formula & symmetry & case & theory & minimum Cr–As interatomic distance in charge state +2 [Å] & minimum Cr–As interatomic distance in charge state +1 [Å] \\
\hline
indium aluminum arsenide (In3AlAs4) & P-43m, cubic & Cr interstitial (Cr_{i}), chemically ordered alloy & HSE06 & 2.56 & 2.61 \\